* Y$_3$CaSr$_3$Te$_8$ in R-3m, no. 166: r2SCAN+rVV10 density of states at the Fermi level 0.23 per eV per atom
* Ba2YPd4Sn3 in P-4m2: DFT (r2SCAN) density of states at the Fermi level 0.52 per eV per atom